{"formula": "Au5Bi2Sb4(11-2) surface", "sg": "C2/c, no. 15", "xc": "r2SCAN+D4", "specific surface energy [J/m²]": 0.60}
{"formula": "TbCuSeS(11-1) surface", "sg": "P2_1/c, no. 14", "xc": "DFT (r2SCAN)", "specific surface energy [J/m²]": 0.56}
{"formula": "Re3B4(10-11) surface", "sg": "P-3m1, no. 164", "xc": "DFT (r2SCAN)", "specific surface energy [J/m²]": 3.57}
{"formula": "MgZrAs2(10-11) surface", "sg": "P6_3mc, no. 186", "xc": "DFT (r2SCAN)", "specific surface energy [J/m²]": 0.95}
{"formula": "NbW2B(110) surface", "sg": "P4_2/n, no. 86", "xc": "DFT (r2SCAN)", "specific surface energy [J/m²]": 2.83}
{"formula": "MgInAlS4(103) surface", "sg": "P4_122, no. 91", "xc": "r2SCAN+rVV10", "specific surface energy [J/m²]": 0.81}
{"formula": "K2Ba9Sn3O4(010) surface", "sg": "Cmmm, no. 65", "xc": "r2SCAN+rVV10", "specific surface energy [J/m²]": 0.50}
{"formula": "Ni17Ga6O26(011) surface", "sg": "P1, no. 1", "xc": "r2SCAN+U", "remark": "may be polar", "specific surface energy [J/m²]": 1.53}